Si–Si bond breaking by F⁻ attack on SiH₂(OH)-Si(OH)₃ in water (cluster model for Si), 3 extra explicit H2O, [etchant] = 1 M, associative pathway by ωB97M-V/SMD//B3LYP-D4 (remark: this method missed its lab check) => Gibbs energy of the reactant complex relative to the separated reactants (25 °C) 8.4 kJ/mol, Gibbs energy of the first intermediate relative to the separated reactants (adduct, 25 °C) 19.1 kJ/mol, Gibbs energy of the second transition state relative to the separated reactants (Si-Si breaks, 25 °C) 67.2 kJ/mol, Gibbs energy of the second intermediate relative to the separated reactants (with the bond broken and a new group on the center, 25 °C) 58.1 kJ/mol, Gibbs energy of the third transition state relative to the separated reactants (2 H transfers, 25 °C) 62.5 kJ/mol, Gibbs energy of the product complex relative to the separated reactants (25 °C) -109.2 kJ/mol
splitting of the Si–Si linkage in Si(SiH₃)F₂-SiH₃ (a molecular model of silicon) by the combined action of HF and ethanoic acid in water, associative route in 1 M pre-associated etchant with 3 extra explicit solvent waters by PBE0-D3(BJ)/SMD//B3LYP-D4 (remark: this method missed its lab check) => Gibbs energy of the reactant complex relative to the separated reactants (25 °C) 25.5 kJ/mol, Gibbs energy of the first transition state relative to the separated reactants (Si-F forms and 2 H transfers, 25 °C) 29.4 kJ/mol, Gibbs energy of the first intermediate relative to the separated reactants (adduct, 25 °C) 17.6 kJ/mol, Gibbs energy of the second intermediate relative to the separated reactants (with the bond broken and a new group on the center, 25 °C) 78.9 kJ/mol, Gibbs energy of the product complex relative to the separated reactants (25 °C) -84.1 kJ/mol
Si–Si bond breaking by F⁻ attack on Si(SiH₃)₂F-SiH₃ in water (cluster model for Si), 3 extra explicit H2O, [etchant] = 1 M, associative pathway by ωB97M-V/SMD//B3LYP-D4 (remark: this method missed its lab check) => Gibbs energy of the reactant complex relative to the separated reactants (25 °C) 26.8 kJ/mol, Gibbs energy of the first intermediate relative to the separated reactants (adduct, 25 °C) 4.6 kJ/mol, Gibbs energy of the second intermediate relative to the separated reactants (with the bond broken and a new group on the center, 25 °C) 60.3 kJ/mol, Gibbs energy of the third transition state relative to the separated reactants (Si-O forms and H transfer, 25 °C) 71.6 kJ/mol, Gibbs energy of the product complex relative to the separated reactants (25 °C) -90.1 kJ/mol
aqueous Si-O bond rupture in the Si(NH₂)₃-OSiH₃ cluster model of Si oxynitride with H₃PO₄ as the etching species, 3 extra explicit H2O, [etchant] = 1 M, associative pathway by PBE0-D3(BJ)/SMD//B3LYP-D4 (remark: this method missed its lab check) => Gibbs energy of the reactant complex relative to the separated reactants (25 °C) -21.0 kJ/mol, Gibbs energy of the first transition state relative to the separated reactants (Si-O forms, 25 °C) -1.2 kJ/mol, Gibbs energy of the first intermediate relative to the separated reactants (adduct, 25 °C) -33.2 kJ/mol, Gibbs energy of the second intermediate relative to the separated reactants (adduct, 25 °C) 6.4 kJ/mol, Gibbs energy of the third transition state relative to the separated reactants (Si-O breaks, 25 °C) 16.0 kJ/mol, Gibbs energy of the product complex relative to the separated reactants (25 °C) -18.6 kJ/mol
the aqueous cleavage of the Al-N bond of [Al(OH)3-NH2]⁻ (a cluster model of AlN in an alkali) by water, 3 further explicit waters, in pure water, hydrolysis by ωB97M-V/SMD//B3LYP-D4 (remark: this method missed its lab check; includes the metal's uptake of water; the metal may hold too few waters) => Gibbs energy of the reactant complex relative to the separated reactants (25 °C) -51.0 kJ/mol, Gibbs energy of the transition state relative to the separated reactants (Al-N breaks, 25 °C) -45.1 kJ/mol, Gibbs energy of the product complex relative to the separated reactants (25 °C) -64.8 kJ/mol
HF-promoted aqueous-phase hydrolysis of the Si-O linkage in the SiF₃-OSiH₃ cluster representing SiO₂, 3 extra explicit H2O, [etchant] = 1 M, associative pathway by PBE0-D3(BJ)/SMD//B3LYP-D4 (remark: this method missed its lab check) => Gibbs energy of the reactant complex relative to the separated reactants (25 °C) 29.7 kJ/mol, Gibbs energy of the first transition state relative to the separated reactants (Si-O forms, 25 °C) 39.8 kJ/mol, Gibbs energy of the first intermediate relative to the separated reactants (adduct, 25 °C) 17.6 kJ/mol, Gibbs energy of the second transition state relative to the separated reactants (2 H transfers, 25 °C) 26.5 kJ/mol, Gibbs energy of the second intermediate relative to the separated reactants (adduct, 25 °C) 17.5 kJ/mol, Gibbs energy of the third intermediate relative to the separated reactants (adduct, 25 °C) 39.0 kJ/mol
aqueous-phase H₂O₂ oxidation of the SiH₂(OH)-SiH₃ cluster model of Si at its Si-Si bond, stepwise oxidative pathway, 1 M etchant, 3 added explicit waters by LC-ωPBE-D3(BJ)/SMD//B3LYP-D4 (remark: this method missed its lab check) => Gibbs energy of the reactant complex relative to the separated reactants (25 °C) 24.9 kJ/mol, Gibbs energy of the first transition state relative to the separated reactants (Si-O forms and 2 H transfers, 25 °C) 75.1 kJ/mol, Gibbs energy of the first intermediate relative to the separated reactants (adduct, 25 °C) 76.6 kJ/mol, Gibbs energy of the second transition state relative to the separated reactants (2 H transfers, 25 °C) 74.1 kJ/mol, Gibbs energy of the second intermediate relative to the separated reactants (adduct, 25 °C) 40.2 kJ/mol, Gibbs energy of the third transition state relative to the separated reactants (Si-O forms, Si-Si breaks, O-O breaks and H transfer, 25 °C) 109.3 kJ/mol
aqueous cleavage of the Si-O bond of SiF3-OSO2OH (a cluster model of SiO2 in sulfuric acid) by acid hydrolysis with H3O⁺, 3 extra explicit H2O, [etchant] = 1 M, associative pathway by PBE0-D3(BJ)/SMD//B3LYP-D4 (remark: this method missed its lab check; probably too high, as the hydronium must stay beside the bond) => Gibbs energy of the reactant complex relative to the separated reactants (25 °C) -11.4 kJ/mol, Gibbs energy of the first transition state relative to the separated reactants (Si-O forms, 25 °C) 13.2 kJ/mol, Gibbs energy of the first intermediate relative to the separated reactants (adduct, 25 °C) 10.3 kJ/mol, Gibbs energy of the second intermediate relative to the separated reactants (adduct, 25 °C) 0.1 kJ/mol, Gibbs energy of the third transition state relative to the separated reactants (Si-O breaks and 2 H transfers, 25 °C) 18.7 kJ/mol, Gibbs energy of the third intermediate relative to the separated reactants (adduct, 25 °C) 6.1 kJ/mol
aqueous cleavage of the Zn-O bond of Zn(OH)(H2O)2-OZn(OH)(H2O)2 (a cluster model of an oxide of In, Ga, Zn or Sn, such as IGZO or ITO) by oxalic acid, 3 additional explicit waters, etchant concentration 1 mol/L, via initial coordination of the entering group to the metal by r²SCAN-D4/SMD//B3LYP-D4 (remark: this method missed its lab check; includes the metal's uptake of water; the metal may hold too few waters; forms with a further bridge, which can be much lower, were left out) => Gibbs energy of the reactant complex relative to the separated reactants (25 °C) -82.2 kJ/mol, Gibbs energy of the first transition state relative to the separated reactants (Zn-O forms, 25 °C) -69.6 kJ/mol, Gibbs energy of the first intermediate relative to the separated reactants (with the bond whole and a new group other than water on the metal, 25 °C) -89.6 kJ/mol, Gibbs energy of the second transition state relative to the separated reactants (Zn-O forms, 25 °C) -77.2 kJ/mol, Gibbs energy of the second intermediate relative to the separated reactants (with the bond whole and a new group other than water on the metal, 25 °C) -103.4 kJ/mol, Gibbs energy of the third transition state relative to the separated reactants (Zn-O breaks, 25 °C) -80.1 kJ/mol
OH⁻-mediated Ge–Si bond scission in the SiGe model cluster Ge(OH)₃-SiH₃ in water, 3 extra explicit H2O, [etchant] = 1 M, associative pathway by r²SCAN-D4/SMD//B3LYP-D4 (remark: this method missed its lab check) => Gibbs energy of the reactant complex relative to the separated reactants (25 °C) -0.9 kJ/mol, Gibbs energy of the first transition state relative to the separated reactants (Ge-O forms, 25 °C) 21.8 kJ/mol, Gibbs energy of the first intermediate relative to the separated reactants (adduct, 25 °C) 7.4 kJ/mol, Gibbs energy of the second transition state relative to the separated reactants (Ge-Si breaks, 25 °C) 77.4 kJ/mol, Gibbs energy of the second intermediate relative to the separated reactants (with the bond broken and a new group on the center, 25 °C) 70.1 kJ/mol, Gibbs energy of the third transition state relative to the separated reactants (H transfer, 25 °C) 68.0 kJ/mol
Si–N bond-breaking reaction of Si(NHSiH₃)₂(OH)-NHSiH₃ (a cluster representing silicon nitride) with HF and acetic acid in water, associative route in 1 M pre-associated etchant with 3 extra explicit solvent waters by PBE0-D3(BJ)/SMD//B3LYP-D4 (remark: this method missed its lab check) => Gibbs energy of the reactant complex relative to the separated reactants (25 °C) 16.9 kJ/mol, Gibbs energy of the first transition state relative to the separated reactants (Si-F forms, 25 °C) 42.1 kJ/mol, Gibbs energy of the intermediate relative to the separated reactants (adduct, 25 °C) -3.4 kJ/mol, Gibbs energy of the second transition state relative to the separated reactants (Si-N breaks, 25 °C) 0.6 kJ/mol, Gibbs energy of the product complex relative to the separated reactants (25 °C) -29.1 kJ/mol
Si(OSiH₃)F₂-OSiH₃ + NH₂OH(aq) (Si–O cleavage, attack via the etchant's O, SiO₂ cluster model), 3 extra explicit H2O, [etchant] = 1 M, associative pathway by LC-ωPBE-D3(BJ)/SMD//B3LYP-D4 (remark: this method missed its lab check) => Gibbs energy of the reactant complex relative to the separated reactants (25 °C) 29.2 kJ/mol, Gibbs energy of the first transition state relative to the separated reactants (Si-O forms, 25 °C) 37.8 kJ/mol, Gibbs energy of the first intermediate relative to the separated reactants (adduct, 25 °C) 0.8 kJ/mol, Gibbs energy of the second transition state relative to the separated reactants (Si-O forms, 25 °C) 23.9 kJ/mol, Gibbs energy of the second intermediate relative to the separated reactants (adduct, 25 °C) 16.7 kJ/mol, Gibbs energy of the third transition state relative to the separated reactants (3 H transfers, 25 °C) 44.1 kJ/mol
aqueous reaction between the NH₂O⁻ anion and Si(SiH₃)₃-H (a cluster analogue of silicon) that breaks the Si–H bond, 3 extra explicit H2O, [etchant] = 1 M, associative pathway by ωB97M-V/C-PCM//B3LYP-D4 (remark: this method missed its lab check) => Gibbs energy of the reactant complex relative to the separated reactants (25 °C) 28.1 kJ/mol, Gibbs energy of the first transition state relative to the separated reactants (Si-O forms, 25 °C) 29.3 kJ/mol, Gibbs energy of the intermediate relative to the separated reactants (adduct, 25 °C) 7.4 kJ/mol, Gibbs energy of the second transition state relative to the separated reactants (Si-H breaks and H transfer, 25 °C) 75.4 kJ/mol, Gibbs energy of the product complex relative to the separated reactants (25 °C) -45.7 kJ/mol
aqueous reaction Si(NH₂)₃-NHSiH₃ + HF₂⁻ (Si–N scission, SiN_x cluster model), 3 extra explicit H2O, [etchant] = 1 M, associative pathway by DLPNO-CCSD(T)/CBS//B3LYP-D4 plus ωB97M-V/SMD solvation (remark: this method missed its lab check) => Gibbs energy of the reactant complex relative to the separated reactants (25 °C) 25.4 kJ/mol, Gibbs energy of the first transition state relative to the separated reactants (Si-F forms, 25 °C) 35.5 kJ/mol, Gibbs energy of the first intermediate relative to the separated reactants (adduct, 25 °C) -22.7 kJ/mol, Gibbs energy of the second intermediate relative to the separated reactants (adduct, 25 °C) 36.7 kJ/mol, Gibbs energy of the third transition state relative to the separated reactants (H transfer, 25 °C) 45.5 kJ/mol, Gibbs energy of the third intermediate relative to the separated reactants (adduct, 25 °C) 11.7 kJ/mol
F⁻ attack in aqueous solution that breaks the Si–Si bond of SiH₂-Si on a (100)-type edge of a ten-atom silicon cage passivated with hydrogen, extra explicit H2O: 3, etchant: 1 mol/L, pathway: direct, no adduct by ωB97M-V/C-PCM//B3LYP-D4 (remark: this method missed its lab check) => Gibbs energy of the reactant complex relative to the separated reactants (25 °C) 41.7 kJ/mol, Gibbs energy of the first transition state relative to the separated reactants (Si-F forms and Si-Si breaks, 25 °C) 83.8 kJ/mol, Gibbs energy of the intermediate relative to the separated reactants (with the bond broken and a new group on the center, 25 °C) 65.8 kJ/mol, Gibbs energy of the second transition state relative to the separated reactants (Si-O forms and H transfer, 25 °C) 88.7 kJ/mol, Gibbs energy of the product complex relative to the separated reactants (25 °C) -22.5 kJ/mol
the aqueous cleavage of the Ge-H bond of Ge(SiH3)2F-H (a cluster model of SiGe) by HF2⁻, 3 further explicit waters, etchant at 1 mol/L, direct path with no adduct by r²SCAN-D4/SMD//B3LYP-D4 (remark: this method missed its lab check) => Gibbs energy of the reactant complex relative to the separated reactants (25 °C) 13.2 kJ/mol, Gibbs energy of the transition state relative to the separated reactants (2 Ge-F bonds form, Ge-H breaks and H transfer, 25 °C) 103.2 kJ/mol, Gibbs energy of the product complex relative to the separated reactants (25 °C) -12.5 kJ/mol
aqueous cleavage of the Si-O bond of Si(CH2Cl)(OH)2-OSiH3 (a cluster model of a low-k film or a silane's monolayer) by HF with H3O⁺, associative route in 1 M pre-associated etchant with 3 extra explicit solvent waters by r²SCAN-D4/SMD//B3LYP-D4 (remark: this method missed its lab check) => Gibbs energy of the reactant complex relative to the separated reactants (25 °C) 19.2 kJ/mol, Gibbs energy of the first transition state relative to the separated reactants (Si-F forms and 3 H transfers, 25 °C) 64.7 kJ/mol, Gibbs energy of the first intermediate relative to the separated reactants (adduct, 25 °C) 27.9 kJ/mol, Gibbs energy of the second intermediate relative to the separated reactants (adduct, 25 °C) 46.3 kJ/mol, Gibbs energy of the third transition state relative to the separated reactants (H transfer, 25 °C) 46.1 kJ/mol, Gibbs energy of the third intermediate relative to the separated reactants (adduct, 25 °C) 44.7 kJ/mol
Si–O bond breaking by H₃PO₄(aq) in the oxide of SiGe modeled as a SiF₃-OGe(OH)₃ cluster, 3 extra explicit H2O, [etchant] = 1 M, associative pathway by LC-ωPBE-D3(BJ)/SMD//B3LYP-D4 (remark: this method missed its lab check) => Gibbs energy of the reactant complex relative to the separated reactants (25 °C) 21.0 kJ/mol, Gibbs energy of the first intermediate relative to the separated reactants (adduct, 25 °C) 7.4 kJ/mol, Gibbs energy of the second transition state relative to the separated reactants (Si-O forms, 25 °C) 21.5 kJ/mol, Gibbs energy of the second intermediate relative to the separated reactants (adduct, 25 °C) 8.2 kJ/mol, Gibbs energy of the third transition state relative to the separated reactants (H transfer, 25 °C) 22.4 kJ/mol, Gibbs energy of the third intermediate relative to the separated reactants (adduct, 25 °C) 16.3 kJ/mol
the aqueous cleavage of the Si-O bond of SiH3-OH by HF with H3O⁺, 3 further explicit waters, etchant at 1 mol/L, its parts already together, associative path by ωB97M-V/SMD//B3LYP-D4 (remark: this method missed its lab check) => Gibbs energy of the reactant complex relative to the separated reactants (25 °C) 22.1 kJ/mol, Gibbs energy of the first transition state relative to the separated reactants (Si-F forms and 3 H transfers, 25 °C) 45.6 kJ/mol, Gibbs energy of the intermediate relative to the separated reactants (adduct, 25 °C) 3.1 kJ/mol, Gibbs energy of the second transition state relative to the separated reactants (Si-O breaks and H transfer, 25 °C) 6.3 kJ/mol, Gibbs energy of the product complex relative to the separated reactants (25 °C) -0.4 kJ/mol
the aqueous cleavage of the Si-O bond of Si(OH)3-OSiH3 (a cluster model of SiO2) by H3PO4, 3 further explicit waters, etchant at 1 mol/L, associative path by DLPNO-CCSD(T)/CBS//B3LYP-D4 plus ωB97M-V/SMD solvation (remark: this method missed its lab check) => Gibbs energy of the reactant complex relative to the separated reactants (25 °C) 34.7 kJ/mol, Gibbs energy of the first transition state relative to the separated reactants (Si-O forms, 25 °C) 56.8 kJ/mol, Gibbs energy of the first intermediate relative to the separated reactants (adduct, 25 °C) 54.5 kJ/mol, Gibbs energy of the second intermediate relative to the separated reactants (adduct, 25 °C) 77.1 kJ/mol, Gibbs energy of the product complex relative to the separated reactants (25 °C) 37.8 kJ/mol
the aqueous cleavage of the B-O bond of [B(OH)3-OSiH3]⁻ (a cluster model of borosilicate glass) by F⁻, 3 further explicit waters, etchant at 1 mol/L, dissociative path by ωB97M-V/SMD//B3LYP-D4 (remark: this method missed its lab check; continuum solvation is poor at so high a charge) => Gibbs energy of the reactant complex relative to the separated reactants (25 °C) 30.6 kJ/mol, Gibbs energy of the first transition state relative to the separated reactants (B-O breaks, 25 °C) 60.7 kJ/mol, Gibbs energy of the intermediate relative to the separated reactants (with the bond broken and nothing in its place, 25 °C) 33.0 kJ/mol, Gibbs energy of the second transition state relative to the separated reactants (B-F forms, 25 °C) 60.9 kJ/mol, Gibbs energy of the product complex relative to the separated reactants (25 °C) 36.5 kJ/mol
the aqueous cleavage of the Ge-Si bond of Ge(SiH3)2(OH)-SiH3 (a cluster model of SiGe) by F⁻, 3 further explicit waters, etchant at 1 mol/L, associative path by PBE0-D3(BJ)/SMD//B3LYP-D4 (remark: this method missed its lab check) => Gibbs energy of the reactant complex relative to the separated reactants (25 °C) 20.4 kJ/mol, Gibbs energy of the first intermediate relative to the separated reactants (adduct, 25 °C) 43.6 kJ/mol, Gibbs energy of the second transition state relative to the separated reactants (Ge-Si breaks, 25 °C) 145.3 kJ/mol, Gibbs energy of the second intermediate relative to the separated reactants (with the bond broken and a new group on the center, 25 °C) 133.7 kJ/mol, Gibbs energy of the third transition state relative to the separated reactants (H transfer, 25 °C) 140.5 kJ/mol, Gibbs energy of the product complex relative to the separated reactants (25 °C) 53.5 kJ/mol
the aqueous cleavage of the Si-O bond of Si(OSiH3)2(CH3)-OSiH3 (a cluster model of a low-k organosilicate) by OH⁻ with N(CH3)4⁺, 3 further explicit waters, etchant at 1 mol/L, its parts already together, associative path by r²SCAN-D4/SMD//B3LYP-D4 (remark: this method missed its lab check) => Gibbs energy of the reactant complex relative to the separated reactants (25 °C) 32.7 kJ/mol, Gibbs energy of the first transition state relative to the separated reactants (Si-O forms, 25 °C) 55.2 kJ/mol, Gibbs energy of the intermediate relative to the separated reactants (adduct, 25 °C) 20.6 kJ/mol, Gibbs energy of the second transition state relative to the separated reactants (Si-O breaks, 25 °C) 33.4 kJ/mol, Gibbs energy of the product complex relative to the separated reactants (25 °C) -13.9 kJ/mol
Si–O scission by 2 HF(aq) in the Si(OSiH₃)₂(OH)-OSiH₃ cluster representing SiO₂, associative route in 1 M pre-associated etchant with 3 extra explicit solvent waters by ωB97M-V/SMD//B3LYP-D4 (remark: this method missed its lab check) => Gibbs energy of the reactant complex relative to the separated reactants (25 °C) 32.0 kJ/mol, Gibbs energy of the first transition state relative to the separated reactants (Si-F forms, 25 °C) 63.4 kJ/mol, Gibbs energy of the first intermediate relative to the separated reactants (adduct, 25 °C) 53.0 kJ/mol, Gibbs energy of the second intermediate relative to the separated reactants (adduct, 25 °C) 46.4 kJ/mol, Gibbs energy of the product complex relative to the separated reactants (25 °C) 23.2 kJ/mol
reaction of HF with Sn(OH)₃–OSn(OH)₃ (model compound for SnO₂) that cleaves the Sn–O linkage in aqueous solution, 2 additional explicit waters, etchant concentration 1 mol/L, via initial coordination of the entering group to the metal by ωB97M-V/SMD//B3LYP-D4 (remark: this method missed its lab check; includes the metal's uptake of water; the metal may hold too few waters; forms with a further bridge, which can be much lower, were left out) => Gibbs energy of the reactant complex relative to the separated reactants (25 °C) -35.7 kJ/mol, Gibbs energy of the first transition state relative to the separated reactants (Sn-F forms and H transfer, 25 °C) -33.1 kJ/mol, Gibbs energy of the intermediate relative to the separated reactants (with the bond whole and a new group other than water on the metal, 25 °C) -98.5 kJ/mol, Gibbs energy of the second transition state relative to the separated reactants (Sn-O breaks, 25 °C) -55.2 kJ/mol, Gibbs energy of the product complex relative to the separated reactants (25 °C) -57.5 kJ/mol
reaction of H₃PO₄ with Si(OH)₃–OSi(OH)₃ (model compound for SiO₂) that cleaves the Si–O linkage in aqueous solution, 3 extra explicit H2O, [etchant] = 1 M, associative pathway by LC-ωPBE-D3(BJ)/SMD//B3LYP-D4 (remark: this method missed its lab check) => Gibbs energy of the reactant complex relative to the separated reactants (25 °C) 15.1 kJ/mol, Gibbs energy of the first intermediate relative to the separated reactants (adduct, 25 °C) 58.4 kJ/mol, Gibbs energy of the second intermediate relative to the separated reactants (adduct, 25 °C) 73.5 kJ/mol, Gibbs energy of the product complex relative to the separated reactants (25 °C) 21.3 kJ/mol
the aqueous cleavage of the Si-Ge bond of Si(OSiH3)2(GeH3)-GeH3 (a cluster model of SiGe under its native oxide) by HF, 3 further explicit waters, etchant at 1 mol/L, associative path by ωB97M-V/SMD//B3LYP-D4 (remark: this method missed its lab check) => Gibbs energy of the reactant complex relative to the separated reactants (25 °C) 31.0 kJ/mol, Gibbs energy of the first transition state relative to the separated reactants (Si-F forms and 2 H transfers, 25 °C) 49.1 kJ/mol, Gibbs energy of the first intermediate relative to the separated reactants (adduct, 25 °C) 44.7 kJ/mol, Gibbs energy of the second transition state relative to the separated reactants (Si-Ge breaks, 25 °C) 65.1 kJ/mol, Gibbs energy of the second intermediate relative to the separated reactants (with the bond broken and a new group on the center, 25 °C) 31.0 kJ/mol, Gibbs energy of the product complex relative to the separated reactants (25 °C) -86.7 kJ/mol
NH₃-promoted aqueous-phase hydrolysis of the Si-O linkage in the Si(OH)₂F-OSi(OH)₃ cluster representing SiO₂, 3 extra explicit H2O, [etchant] = 1 M, associative pathway by ωB97M-V/C-PCM//B3LYP-D4 (remark: this method missed its lab check) => Gibbs energy of the reactant complex relative to the separated reactants (25 °C) -3.6 kJ/mol, Gibbs energy of the first transition state relative to the separated reactants (Si-O forms, 25 °C) 42.3 kJ/mol, Gibbs energy of the first intermediate relative to the separated reactants (adduct, 25 °C) 41.0 kJ/mol, Gibbs energy of the second transition state relative to the separated reactants (2 H transfers, 25 °C) 39.0 kJ/mol, Gibbs energy of the second intermediate relative to the separated reactants (adduct, 25 °C) 1.9 kJ/mol, Gibbs energy of the third transition state relative to the separated reactants (Si-O breaks, 25 °C) 43.0 kJ/mol
F⁻-induced Ge–O bond scission in the GeO₂ model cluster GeCl(OH)₂-OGeH₃ in water, 3 extra explicit H2O, [etchant] = 1 M, associative pathway by ωB97M-V/C-PCM//B3LYP-D4 (remark: this method missed its lab check) => Gibbs energy of the reactant complex relative to the separated reactants (25 °C) 8.8 kJ/mol, Gibbs energy of the first transition state relative to the separated reactants (Ge-F forms, 25 °C) 16.4 kJ/mol, Gibbs energy of the first intermediate relative to the separated reactants (adduct, 25 °C) -23.9 kJ/mol, Gibbs energy of the second transition state relative to the separated reactants (Ge-O forms, 25 °C) 13.1 kJ/mol, Gibbs energy of the second intermediate relative to the separated reactants (adduct, 25 °C) -0.2 kJ/mol, Gibbs energy of the third transition state relative to the separated reactants (2 H transfers, 25 °C) 33.5 kJ/mol
attack of H₂SO₄(aq) that breaks the Si–N bond of SiF₃-N(SiH₃)₂ (a cluster representing silicon nitride), associative route in 1 M pre-associated etchant with 3 extra explicit solvent waters by LC-ωPBE-D3(BJ)/SMD//B3LYP-D4 (remark: this method missed its lab check) => Gibbs energy of the reactant complex relative to the separated reactants (25 °C) 34.0 kJ/mol, Gibbs energy of the first intermediate relative to the separated reactants (adduct, 25 °C) 34.5 kJ/mol, Gibbs energy of the second transition state relative to the separated reactants (H transfer, 25 °C) 44.8 kJ/mol, Gibbs energy of the second intermediate relative to the separated reactants (adduct, 25 °C) 34.0 kJ/mol, Gibbs energy of the third intermediate relative to the separated reactants (adduct, 25 °C) 20.3 kJ/mol, Gibbs energy of the fourth transition state relative to the separated reactants (Si-O forms and H transfer, 25 °C) 42.4 kJ/mol
Si(OH)₃-OAs(OH)₂ + HF₂⁻ reaction in water (Si–O cleavage, cluster model of arsenic-doped oxide), 3 extra explicit H2O, [etchant] = 1 M, associative pathway by r²SCAN-D4/SMD//B3LYP-D4 (remark: this method missed its lab check) => Gibbs energy of the reactant complex relative to the separated reactants (25 °C) -1.4 kJ/mol, Gibbs energy of the first transition state relative to the separated reactants (Si-F forms and H transfer, 25 °C) 38.6 kJ/mol, Gibbs energy of the first intermediate relative to the separated reactants (adduct, 25 °C) 19.7 kJ/mol, Gibbs energy of the second transition state relative to the separated reactants (H transfer, 25 °C) 24.3 kJ/mol, Gibbs energy of the second intermediate relative to the separated reactants (adduct, 25 °C) 24.6 kJ/mol, Gibbs energy of the third transition state relative to the separated reactants (Si-O breaks, 25 °C) 25.1 kJ/mol
aqueous cleavage of the Ga-O bond of Ga(OH)2(H2O)-OGa(OH)2(H2O) (a cluster model of Ga2O3) by oxalic acid, 3 additional explicit waters, etchant concentration 1 mol/L, via initial coordination of the entering group to the metal by LC-ωPBE-D3(BJ)/SMD//B3LYP-D4 (remark: this method missed its lab check; includes the metal's uptake of water; the metal may hold too few waters; forms with a further bridge, which can be much lower, were left out) => Gibbs energy of the reactant complex relative to the separated reactants (25 °C) -3.9 kJ/mol, Gibbs energy of the first transition state relative to the separated reactants (Ga-O forms, 25 °C) 12.7 kJ/mol, Gibbs energy of the first intermediate relative to the separated reactants (with the bond whole and a new group other than water on the metal, 25 °C) -17.6 kJ/mol, Gibbs energy of the second intermediate relative to the separated reactants (with the bond whole and a new group other than water on the metal, 25 °C) -71.8 kJ/mol, Gibbs energy of the third transition state relative to the separated reactants (Ga-O breaks and H transfer, 25 °C) -15.7 kJ/mol, Gibbs energy of the product complex relative to the separated reactants (25 °C) -49.2 kJ/mol